| crystal | symmetry | system | theory | IP [eV] |
|---|---|---|---|---|
| HfPt2S6 | R-3 | sheet, 3 layers | HISS+SOC | 7.1 |